DFT (LDA) run on monoclinic MoZrPdSe6 (Cm, No. 8), neutral B interstitial, 27-atom cell, from the pure elements (remark: doubtful: it includes the strain energy of another functional's geometry) finished: formation enthalpy = 1.16 eV
DFT-r2SCAN run on Sc2Cu2Bi (P4/mbm), neutral Sc-on-Bi antisite, 30-atom cell, from the pure elements finished: formation enthalpy = 0.87 eV
DFT-PBEsol run on Ni4AlGe (Pmc21), neutral Ni vacancy (next to 3 Al, 2 Ge and 8 Ni), 24-atom cell, from the pure elements finished: formation enthalpy = 1.02 eV
DFT-r2SCAN run on Co2GaGe (Fm-3m), neutral Ge vacancy, 32-atom cell, from the pure elements (remark: doubtful) finished: formation enthalpy = 1.21 eV
PET-OMat-S (machine-learned potential) run on hexagonal CuNi3Y2 (P63/mmc, No. 194), neutral missing Ni atom, 36-atom cell, from the pure elements finished: formation enthalpy = 1.94 eV
DFT-PBEsol run on orthorhombic Al2InMgSr (Imm2, No. 44), neutral Mg-on-Al antisite defect (8-fold site), 25-atom cell, from the pure elements finished: formation enthalpy = 0.14 eV
DFT-PBEsol run on rhombohedral CsSbCl6 (cesium hexachloroantimonate) (R-3, No. 148), neutral missing Cs atom, 32-atom cell, from the pure elements finished: formation enthalpy = 5.66 eV
WC run on Hf3Se2, neutral missing Se atom in a sheet, 20-atom cell, Hf-rich (remark: doubtful: it includes the strain energy of another functional's geometry) finished: formation enthalpy = 1.53 eV
DFT-r2SCAN run on tetragonal Sn2AlY (P4/mmm, No. 123), neutral Y-on-Sn antisite defect, 32-atom cell, from the pure elements finished: formation enthalpy = -0.38 eV
optB88-vdW run on monoclinic Ga2AgLa2 (C2/m, No. 12), neutral missing La atom (11-fold site), 30-atom cell, from the pure elements (remark: doubtful: it includes the strain energy of another functional's geometry) finished: formation enthalpy = 2.73 eV
r²SCAN+D3(BJ) run on In8Se7S (P3m1), neutral Se vacancy (site 7 of 7), 48-atom cell, from the pure elements finished: formation enthalpy = 2.66 eV
SevenNet-l3i5 (machine-learned potential) run on SrPdMnGe2 (I-4m2), neutral Mn-on-Pd antisite, 25-atom cell, from the pure elements finished: formation enthalpy = 1.03 eV
DFT (LDA) run on Sn3Ge3Si (P1), neutral Si vacancy (site 1 of 2), 42-atom cell, from the pure elements (remark: doubtful: it includes the strain energy of another functional's geometry) finished: formation enthalpy = 1.88 eV
TM run on tetragonal LaGe2NbO8 (I-4, No. 82), neutral missing Nb atom, 60-atom cell, from the pure elements (remark: doubtful: it includes the strain energy of another functional's geometry) finished: formation enthalpy = 13.43 eV
BEEF-vdW run on trigonal ordered CdSe0.625Te0.375 (P3m1, No. 156), neutral missing Cd atom (site 2 of 8), 48-atom cell, from the pure elements (remark: doubtful: it includes the strain energy of another functional's geometry) finished: formation enthalpy = 1.59 eV
SCAN run on Ba5BiAs2 (I4/mcm), neutral Bi vacancy, 32-atom cell, from the pure elements (remark: doubtful: it includes the strain energy of another functional's geometry) finished: formation enthalpy = 3.49 eV